DFT results

Al4Rh3Pt (Im-3m) by r²SCAN (remark: doubtful: the cell and its end members may not have kept one structure) -> alloy formation enthalpy from the Pm-3m parent compounds RhAl and PtAl 18.77 meV atom⁻¹